{"compound": "titanium molybdenum silicide Ti₂MoSi₂", "space_group": "P4/mbm", "method": "hybrid DFT (HSE06)", "formation energy [eV/atom]": -0.80}
{"compound": "Pd-Ni compound Pd₇Ni", "space_group": "Fm3̄m", "system": "FM state", "method": "DFT (PBEsol)", "volume [Å³/atom]": 14.1}